Within DD-PBE0 on HSE06 geometries, an Y–Al defect pair (Y(Zr)–Al(Zr)) in monoclinic ZrO2 (charge -1, spin 1/2, about C1 symmetry, nucleus: Zr with 7 O at 2.03 to 2.33 Å, 3.72 Å from the atom with the most spin) (remark: this charge is never the stable one) is found to have a ⁹¹Zr nuclear quadrupole coupling constant (NQCC) of -28.5 MHz and a local spin population from Voronoi analysis of 0.000 electrons.